DFT results

Formula, Space group, Theory, Bulk modulus B0 [GPa]
HgAl2Te4, I-4, r2SCAN+rVV10, 34
PaMn2, "Fd-3m, cubic", DFT (r2SCAN), 87